HfNbN2 in P3m1
functional: MACE-MPA-0 (machine-learned potential)
remark: doubtful: it relaxed to a cell whose proportions differ from the given one's by over 8%
E_form: -1.1 eV per atom

InGaAl2P4 in Cm
functional: DFT (LDA)
E_form: -0.5 eV per atom

In3P2As in P3m1
functional: DFT-r2SCAN
remark: doubtful: it includes the strain energy of another functional's geometry
E_form: -0.4 eV per atom

trigonal InGaSb2 in #156
functional: PET-OMat-S (machine-learned potential)
E_form: -0.1 eV per atom

monoclinic RuCoNi2Si8 in #10
functional: SevenNet-l3i5 (machine-learned potential)
E_form: -0.4 eV per atom

monoclinic Al4PAs2Sb in #8
functional: DFT-PBEsol
E_form: -0.4 eV per atom

monoclinic Sr2ZrPbO6 in #12
functional: DFT-PBE
E_form: -2.5 eV per atom

orthorhombic ScPb2BiO6 in #38
functional: DFT (LDA)
remark: doubtful: it includes the strain energy of another functional's geometry
E_form: -1.9 eV per atom

monoclinic Ge4SSe2Te in #6
functional: r²SCAN+rVV10
E_form: -0.2 eV per atom

rhombohedral InGa2AlO6 in #146
functional: MACE-MPA-0+D3(BJ) (machine-learned potential)
E_form: -2.3 eV per atom

monoclinic titanium orthosilicate in #3
functional: DFT-PBEsol
E_form: -2.9 eV per atom

rutile tin dioxide, Imma symmetry before relaxation
functional: DFT-PBE
E_form: -1.6 eV per atom
measured: formation enthalpy = -138.8 kcal/mol (rutile)

rhombohedral Zn2PbGeO6 in #146
functional: DFT-PBE
remark: doubtful: it includes the strain energy of another functional's geometry
E_form: -1.2 eV per atom

rhombohedral Ru4GeSi3 in #146
functional: DFT-PBEsol
E_form: -0.6 eV per atom

SnSiGe2 in P-4m2
functional: DFT (LDA)
E_form: 0.1 eV per atom

TiNbSi2 in P4/mmm
functional: DFT-PBE
E_form: -0.3 eV per atom